Computed values

wurtzite-structure AlN with 20.8% of its cation sites occupied by Sc, stress-free, one quasi-random Al38Sc10N48 cell, single domain by LDA → elastic stiffness constant C11 336 GPa, elastic stiffness constant C12 152 GPa, elastic stiffness constant C13 133 GPa, elastic stiffness constant C33 255 GPa, elastic stiffness constant C44 103 GPa
Y- and Nb-codoped o-ZrO2 (Pca2₁), Y at 6.25% and Nb at 6.25% of the cation sublattice, (001) film at -2% biaxial strain, one quasi-random Zr28Y2Nb2O64 cell, single domain, axis 1 the long one and 3 along the polarization as counted from fluorite by PBEsol (remark: not checked against measurements) → elastic stiffness constant C11 420 GPa, elastic stiffness constant C22 376 GPa, elastic stiffness constant C33 385 GPa, elastic stiffness constant C23 144 GPa, elastic stiffness constant C13 137 GPa, elastic stiffness constant C12 190 GPa
wurtzite AlN with B on 25% of the cation sites, with the dopants filling whole columns along c, stress-free, Al36B12N48 cell, single domain by PBEsol (remark: not checked against measurements) → elastic stiffness constant C11 431 GPa, elastic stiffness constant C12 153 GPa, elastic stiffness constant C13 127 GPa, elastic stiffness constant C33 366 GPa, elastic stiffness constant C44 136 GPa
polar orthorhombic (Pca21) Hf0.5Zr0.5O2 with Lu on 6.25% of the cation sites and compensating vacancies on 1.56% of the O sites, (001) film at +2% biaxial strain, one quasi-random Hf15Zr15Lu2O63 cell, single domain, axis 1 the long one and 3 along the polarization as counted from fluorite by r²SCAN (remark: not checked against measurements) → elastic stiffness constant C11 224 GPa, elastic stiffness constant C22 356 GPa, elastic stiffness constant C33 351 GPa, elastic stiffness constant C23 107 GPa, elastic stiffness constant C13 65 GPa, elastic stiffness constant C12 67 GPa
Si-substituted Pca2₁ HfO2, 6.25% of cation sites, (111) film at -2% biaxial strain, one quasi-random Hf30Si2O64 cell, single domain, axis 1 the long one and 3 along the polarization as counted from fluorite by PBEsol (remark: not checked against measurements) → elastic stiffness constant C11 344 GPa, elastic stiffness constant C22 388 GPa, elastic stiffness constant C33 385 GPa, elastic stiffness constant C23 142 GPa, elastic stiffness constant C13 113 GPa, elastic stiffness constant C12 146 GPa
polar o-Hf0.5Zr0.5O2 co-doped with cation-site Al (3.12%) and anion-site F (1.56%), stress-free, one quasi-random Zr16Hf15AlO63F cell, single domain, axis 1 the long one and 3 along the polarization as counted from fluorite by PBEsol (remark: not checked against measurements) → elastic stiffness constant C11 355 GPa, elastic stiffness constant C22 380 GPa, elastic stiffness constant C33 374 GPa, elastic stiffness constant C23 128 GPa, elastic stiffness constant C13 107 GPa, elastic stiffness constant C12 138 GPa
Hf0.5Zr0.5O2 in the polar orthorhombic Pca2_1 structure with Gd replacing 12.5% and Ge replacing 6.25% of the cations, charge-balanced by vacancies on 3.12% of the O sites, stress-free, one quasi-random Hf13Zr13Gd4Ge2O62 cell, single domain, axis 1 the long one and 3 along the polarization as counted from fluorite by r2SCAN+rVV10 (remark: not checked against measurements) → elastic stiffness constant C11 325 GPa, elastic stiffness constant C22 363 GPa, elastic stiffness constant C33 359 GPa, elastic stiffness constant C23 126 GPa, elastic stiffness constant C13 110 GPa, elastic stiffness constant C12 135 GPa
Sn-substituted Pca2₁ ZrO2, 12.5% of cation sites, stress-free, one quasi-random Zr28Sn4O64 cell, single domain, axis 1 the long one and 3 along the polarization as counted from fluorite by LDA (remark: not checked against measurements) → elastic stiffness constant C11 346 GPa, elastic stiffness constant C22 382 GPa, elastic stiffness constant C33 361 GPa, elastic stiffness constant C23 123 GPa, elastic stiffness constant C13 97 GPa, elastic stiffness constant C12 142 GPa
wurtzite GaN alloyed with Zn at 8.33% of the metal sites and O at 8.33% of the non-metal sites, stress-free, one quasi-random Ga44Zn4N44O4 cell, single domain by r²SCAN (remark: not checked against measurements) → elastic stiffness constant C11 342 GPa, elastic stiffness constant C12 130 GPa, elastic stiffness constant C13 96 GPa, elastic stiffness constant C33 378 GPa, elastic stiffness constant C44 90 GPa
orthorhombic (oIII, Pca2_1) HfO2 with 3.12% of its oxygen sites left vacant without charge compensation, (001) film at +2% biaxial strain, Hf32O62 cell, single domain, axis 1 the long one and 3 along the polarization as counted from fluorite by LDA (remark: not checked against measurements) → elastic stiffness constant C11 340 GPa, elastic stiffness constant C22 379 GPa, elastic stiffness constant C33 325 GPa, elastic stiffness constant C23 112 GPa, elastic stiffness constant C13 99 GPa, elastic stiffness constant C12 117 GPa
polar orthorhombic (Pca21) Hf0.5Zr0.5O2 with Sr on 6.25% of the cation sites and compensating vacancies on 3.12% of the O sites, stress-free, one quasi-random Hf15Zr15Sr2O62 cell, single domain, axis 1 the long one and 3 along the polarization as counted from fluorite by PBEsol (remark: not checked against measurements) → elastic stiffness constant C11 340 GPa, elastic stiffness constant C22 337 GPa, elastic stiffness constant C33 342 GPa, elastic stiffness constant C23 115 GPa, elastic stiffness constant C13 111 GPa, elastic stiffness constant C12 136 GPa
w-AlN with 8.33% B on the cation sublattice, ordered as complete columns parallel to c, stress-free, Al44B4N48 cell, single domain by r²SCAN (remark: not checked against measurements) → elastic stiffness constant C11 423 GPa, elastic stiffness constant C12 142 GPa, elastic stiffness constant C13 111 GPa, elastic stiffness constant C33 392 GPa, elastic stiffness constant C44 130 GPa
wurtzite-structure GaN with 8.33% of its cation sites occupied by Lu, stress-free, one quasi-random Ga44Lu4N48 cell, single domain by r2SCAN+rVV10 (remark: not checked against measurements) → elastic stiffness constant C11 330 GPa, elastic stiffness constant C12 137 GPa, elastic stiffness constant C13 109 GPa, elastic stiffness constant C33 342 GPa, elastic stiffness constant C44 88 GPa
wurtzite AlN with Ca on 16.7% of the cation sites and Zr on 16.7% of the cation sites, (0001) film at 0% biaxial strain, one quasi-random Al32Ca8Zr8N48 cell, single domain by r²SCAN (remark: not checked against measurements) → elastic stiffness constant C11 266 GPa, elastic stiffness constant C12 129 GPa, elastic stiffness constant C13 113 GPa, elastic stiffness constant C33 220 GPa, elastic stiffness constant C44 80 GPa
wurtzite AlN with Zn on 16.7% of the cation sites and Hf on 16.7% of the cation sites, (0001) film at -3% biaxial strain, one quasi-random Al32Zn8Hf8N48 cell, single domain by r²SCAN (remark: not checked against measurements) → elastic stiffness constant C11 351 GPa, elastic stiffness constant C12 167 GPa, elastic stiffness constant C13 127 GPa, elastic stiffness constant C33 336 GPa, elastic stiffness constant C44 78 GPa
wurtzite GaN with Zn on 18.8% of the cation sites and compensating vacancies on 6.25% of the N sites, stress-free, one quasi-random Ga39Zn9N45 cell, single domain by PBEsol (remark: not checked against measurements; the gap is narrow, which makes responses unsure) → elastic stiffness constant C11 274 GPa, elastic stiffness constant C12 109 GPa, elastic stiffness constant C13 86 GPa, elastic stiffness constant C33 299 GPa, elastic stiffness constant C44 69 GPa
magnesium- and niobium-codoped wurtzite GaN, with 4.17% and 2.08% of cation sites occupied, respectively, stress-free, one quasi-random Ga45Mg2NbN48 cell, single domain by PBEsol (remark: not checked against measurements) → elastic stiffness constant C11 328 GPa, elastic stiffness constant C12 126 GPa, elastic stiffness constant C13 95 GPa, elastic stiffness constant C33 355 GPa, elastic stiffness constant C44 87 GPa
polar orthorhombic (Pca21) HfO2, (101) film at +2% biaxial strain, single domain, axis 1 the long one and 3 along the polarization as counted from fluorite by PBEsol (remark: not checked against measurements) → elastic stiffness constant C11 329 GPa, elastic stiffness constant C22 393 GPa, elastic stiffness constant C33 379 GPa, elastic stiffness constant C23 118 GPa, elastic stiffness constant C13 93 GPa, elastic stiffness constant C12 113 GPa
lithium- and aluminum-codoped wurtzite ZnO, with 4.17% and 4.17% of cation sites occupied, respectively, stress-free, one quasi-random Zn44Li2Al2O48 cell, single domain by r2SCAN+rVV10 (remark: not checked against measurements) → elastic stiffness constant C11 205 GPa, elastic stiffness constant C12 126 GPa, elastic stiffness constant C13 111 GPa, elastic stiffness constant C33 214 GPa, elastic stiffness constant C44 37 GPa
wurtzite GaN with Lu on 8.33% of the cation sites, (0001) film at -3% biaxial strain, one quasi-random Ga44Lu4N48 cell, single domain by r2SCAN+rVV10 (remark: not checked against measurements) → elastic stiffness constant C11 372 GPa, elastic stiffness constant C12 174 GPa, elastic stiffness constant C13 124 GPa, elastic stiffness constant C33 409 GPa, elastic stiffness constant C44 77 GPa
wurtzite-structure GaN with 4.17% of its cation sites occupied by Dy, stress-free, one quasi-random Ga46Dy2N48 cell, single domain by PBEsol (remark: not checked against measurements) → elastic stiffness constant C11 323 GPa, elastic stiffness constant C12 127 GPa, elastic stiffness constant C13 99 GPa, elastic stiffness constant C33 349 GPa, elastic stiffness constant C44 85 GPa
polar orthorhombic (Pca21) HfO2 with Sr on 3.12% of the cation sites and compensating vacancies on 1.56% of the O sites, (001) film at +2% biaxial strain, one quasi-random Hf31SrO63 cell, single domain, axis 1 the long one and 3 along the polarization as counted from fluorite by PBEsol (remark: not checked against measurements) → elastic stiffness constant C11 247 GPa, elastic stiffness constant C22 346 GPa, elastic stiffness constant C33 336 GPa, elastic stiffness constant C23 103 GPa, elastic stiffness constant C13 71 GPa, elastic stiffness constant C12 75 GPa
calcium- and zirconium-codoped wurtzite AlN, with 16.7% and 16.7% of cation sites occupied, respectively, stress-free, one quasi-random Al32Ca8Zr8N48 cell, single domain by PBEsol (remark: not checked against measurements) → elastic stiffness constant C11 253 GPa, elastic stiffness constant C12 129 GPa, elastic stiffness constant C13 114 GPa, elastic stiffness constant C33 201 GPa, elastic stiffness constant C44 75 GPa
polar orthorhombic (Pca21) Hf0.5Zr0.5O2 with Mg on 6.25% of the cation sites and compensating vacancies on 3.12% of the O sites, (001) film at 0% biaxial strain, one quasi-random Hf15Zr15Mg2O62 cell, single domain, axis 1 the long one and 3 along the polarization as counted from fluorite by r²SCAN (remark: not checked against measurements) → elastic stiffness constant C11 338 GPa, elastic stiffness constant C22 382 GPa, elastic stiffness constant C33 393 GPa, elastic stiffness constant C23 129 GPa, elastic stiffness constant C13 101 GPa, elastic stiffness constant C12 133 GPa
Sc- and Nb-codoped o-ZrO2 (Pca2₁), Sc at 12.5% and Nb at 12.5% of the cation sublattice, stress-free, one quasi-random Zr24Sc4Nb4O64 cell, single domain, axis 1 the long one and 3 along the polarization as counted from fluorite by PBEsol (remark: not checked against measurements) → elastic stiffness constant C11 335 GPa, elastic stiffness constant C22 361 GPa, elastic stiffness constant C33 353 GPa, elastic stiffness constant C23 118 GPa, elastic stiffness constant C13 96 GPa, elastic stiffness constant C12 128 GPa
wurtzite AlN with Er on 33.3% of the cation sites, stress-free, one quasi-random Al32Er16N48 cell, single domain by PBEsol (remark: not checked against measurements) → elastic stiffness constant C11 254 GPa, elastic stiffness constant C12 132 GPa, elastic stiffness constant C13 122 GPa, elastic stiffness constant C33 211 GPa, elastic stiffness constant C44 76 GPa
polar orthorhombic (Pca21) ZrO2 with Dy on 12.5% of the cation sites and compensating vacancies on 3.12% of the O sites, stress-free, one quasi-random Zr28Dy4O62 cell, single domain, axis 1 the long one and 3 along the polarization as counted from fluorite by PBEsol (remark: not checked against measurements; a more distorted form of the stress-free polar phase is lower) → elastic stiffness constant C11 329 GPa, elastic stiffness constant C22 350 GPa, elastic stiffness constant C33 361 GPa, elastic stiffness constant C23 130 GPa, elastic stiffness constant C13 118 GPa, elastic stiffness constant C12 140 GPa
polar orthorhombic (Pca21) ZrO2 with Tm on 12.5% of the cation sites and compensating vacancies on 3.12% of the O sites, stress-free, one quasi-random Zr28Tm4O62 cell, single domain, axis 1 the long one and 3 along the polarization as counted from fluorite by r2SCAN+rVV10 (remark: not checked against measurements) → elastic stiffness constant C11 344 GPa, elastic stiffness constant C22 389 GPa, elastic stiffness constant C33 383 GPa, elastic stiffness constant C23 135 GPa, elastic stiffness constant C13 110 GPa, elastic stiffness constant C12 140 GPa
polar orthorhombic (Pca21) Hf0.5Zr0.5O2 with Ga on 6.25% of the cation sites and compensating vacancies on 1.56% of the O sites, (001) film at 0% biaxial strain, one quasi-random Hf15Zr15Ga2O63 cell, single domain, axis 1 the long one and 3 along the polarization as counted from fluorite by PBEsol (remark: not checked against measurements) → elastic stiffness constant C11 330 GPa, elastic stiffness constant C22 375 GPa, elastic stiffness constant C33 380 GPa, elastic stiffness constant C23 129 GPa, elastic stiffness constant C13 105 GPa, elastic stiffness constant C12 133 GPa
wurtzite-structure AlN with 16.7% of its cation sites occupied by Sc, (0001) film at -3% biaxial strain, one quasi-random Al40Sc8N48 cell, single domain by r²SCAN (remark: not checked against measurements) → elastic stiffness constant C11 393 GPa, elastic stiffness constant C12 177 GPa, elastic stiffness constant C13 130 GPa, elastic stiffness constant C33 371 GPa, elastic stiffness constant C44 92 GPa
polar orthorhombic (Pca21) ZrO2 with Ca on 6.25% of the cation sites and compensating vacancies on 3.12% of the O sites, stress-free, one quasi-random Zr30Ca2O62 cell, single domain, axis 1 the long one and 3 along the polarization as counted from fluorite by r²SCAN (remark: not checked against measurements; the polar phase is strongly distorted) → elastic stiffness constant C11 308 GPa, elastic stiffness constant C22 402 GPa, elastic stiffness constant C33 398 GPa, elastic stiffness constant C23 133 GPa, elastic stiffness constant C13 103 GPa, elastic stiffness constant C12 127 GPa
wurtzite Al0.75Sc0.25N with La on 16.7% of the cation sites, stress-free, one quasi-random Al28Sc12La8N48 cell, single domain by LDA (remark: not checked against measurements) → elastic stiffness constant C11 218 GPa, elastic stiffness constant C12 135 GPa, elastic stiffness constant C13 121 GPa, elastic stiffness constant C33 202 GPa, elastic stiffness constant C44 62 GPa